According to RPBE on r2SCAN geometries, amorphous Cu50Zr50 with one Zr atom replaced by Mg (arithmetic mean over sites) (remark: the same calculation in r2SCAN missed its lab check; a learned potential made the glass; only 1 site gave a value; sites were chosen for an easy hop of the host's atom) has a difference in vacancy-mediated diffusion activation energy from Zr self-diffusion, taken as barrier difference less vacancy binding energy of 0.07 eV. According to PBEsol on r2SCAN geometries, amorphous Cu50Zr50 with one Zr atom replaced by Ta (arithmetic mean over sites) (remark: the same calculation in r2SCAN missed its lab check; a learned potential made the glass; only 1 site gave a value; sites were chosen for an easy hop of the host's atom) has a difference in vacancy-mediated diffusion activation energy from Zr self-diffusion, taken as barrier difference less vacancy binding energy of 0.72 eV.